{"compound": "MgZn7Se8", "space_group": "F-43m", "system": "Bi on Mg's site, an ordered alloy", "method": "DD-RSH-CAM", "distance from the Bi atom to its nearest neighbour, Se (charge +1) [Å]": 2.75, "displacement of the Bi atom from the lattice site (charge +1) [Å]": 0.06, "distance from the Bi atom to its nearest neighbour, Se (charge 0) [Å]": 2.74, "displacement of the Bi atom from the lattice site (charge 0) [Å]": 0.78}
{"compound": "MgZnSe2", "space_group": "P-4m2, tetragonal", "system": "Bi at the Se position, chemically ordered alloy", "method": "DD-RSH-CAM", "distance from the Bi atom to its nearest neighbour, Se (charge +3) [Å]": 2.75, "displacement of the Bi atom from the lattice site (charge +3) [Å]": 1.21, "distance from the Bi atom to its nearest neighbour, Zn (charge +1) [Å]": 2.70, "displacement of the Bi atom from the lattice site (charge +1) [Å]": 0.51, "distance from the Bi atom to its nearest neighbour, Zn (charge 0) [Å]": 2.64, "displacement of the Bi atom from the lattice site (charge 0) [Å]": 0.11}